DFT results

r²SCAN+rVV10 run on Ni5MgAs4 (I41md) finished: density = 7.31 g/cm³, E_hull (compound itself excluded from the hull) = 85 meV/atom, E_coh per atom = 4.16 eV atom⁻¹, electronic DOS g(E_F) = 0.41 per eV per atom
r²SCAN+rVV10 run on GaInS3 (Cmc21) finished: density = 4.18 g/cm³, E_hull (compound itself excluded from the hull) = -9 meV/atom, E_coh per atom = 3.77 eV atom⁻¹
DFT (r2SCAN) run on FeLaSiH (P4/nmm) finished: density = 5.60 g/cm³, E_hull (compound itself excluded from the hull) = 18 meV/atom, E_coh per atom = 4.50 eV atom⁻¹, electronic DOS g(E_F) = 0.11 per eV per atom
DFT (r2SCAN) run on In3YO3 (P-3m1), NSP calculation finished: density = 5.80 g/cm³, E_coh per atom = 4.67 eV atom⁻¹, electronic DOS g(E_F) = 0.168 per eV per atom
DFT (r2SCAN) run on ZrBeTe (Cmcm) finished: density = 5.96 g/cm³, E_hull (compound itself excluded from the hull) = 5 meV/atom, electronic DOS g(E_F) = 0.23 per eV per atom
DFT (r2SCAN) run on TaMoO (P21) finished: density = 11.29 g/cm³, E_hull (compound itself excluded from the hull) = 109 meV/atom, E_coh per atom = 6.91 eV atom⁻¹, electronic DOS g(E_F) = 0.37 per eV per atom
r²SCAN+rVV10 run on Bi2IrO7 (Imma) finished: density = 8.71 g/cm³, E_coh per atom = 4.09 eV atom⁻¹, electronic DOS g(E_F) = 0.048 per eV per atom
DFT (r2SCAN) run on W4Ta2Hf (R-3m), NSP calculation finished: density = 17.73 g/cm³, E_coh per atom = 7.76 eV atom⁻¹, electronic DOS g(E_F) = 0.79 per eV per atom
DFT (r2SCAN) run on Cr11VTa4Ti2 (P-3m1) finished: density = 9.78 g/cm³, E_hull (compound itself excluded from the hull) = 41 meV/atom, E_coh per atom = 4.66 eV atom⁻¹, electronic DOS g(E_F) = 0.55 per eV per atom
DFT (r2SCAN) run on Sn2RuSc (I4/mmm) finished: density = 7.69 g/cm³, E_hull (compound itself excluded from the hull) = 64 meV/atom, E_coh per atom = 4.64 eV atom⁻¹, electronic DOS g(E_F) = 0.34 per eV per atom
DFT (r2SCAN) run on ReFe3O8 (P1) finished: density = 3.54 g/cm³, E_hull (compound itself excluded from the hull) = 195 meV/atom, E_coh per atom = 5.18 eV atom⁻¹
DFT (r2SCAN) run on HfInAuO5 (P4212) finished: density = 10.34 g/cm³, E_hull (compound itself excluded from the hull) = 126 meV/atom, E_coh per atom = 5.23 eV atom⁻¹
r²SCAN+rVV10 run on YLiTeS (P3m1) finished: density = 4.03 g/cm³, E_coh per atom = 4.69 eV atom⁻¹
DFT (r2SCAN) run on ScYSr3As4 (Pnma) finished: density = 4.45 g/cm³, E_hull (compound itself excluded from the hull) = 93 meV/atom, E_coh per atom = 4.21 eV atom⁻¹
DFT (r2SCAN) run on Sr4TaP (P-3m1) finished: density = 3.53 g/cm³, E_hull (compound itself excluded from the hull) = 67 meV/atom, E_coh per atom = 3.55 eV atom⁻¹, electronic DOS g(E_F) = 0.55 per eV per atom
r²SCAN+rVV10 run on PtY2P2S (P21/m) finished: density = 6.47 g/cm³, E_hull (compound itself excluded from the hull) = 203 meV/atom, E_coh per atom = 5.70 eV atom⁻¹, electronic DOS g(E_F) = 0.02 per eV per atom